DFT results

Ni2Ge3 (10-10) surface [P-3m1], 7.0 Å thin film by DFT (PBE) -> mean distance to the nearest neighbour 2.344 Å, distance between the film's outermost nuclei 5.454 Å, shortest distance between two atoms 2.287 Å
Sb2SSeTe [R3m], freestanding sheet, thickness 1 layer by PBE+D3(BJ) -> mean distance to the nearest neighbour 2.854 Å, height between the outermost atoms 6.877 Å, lattice constant a 4.037 Å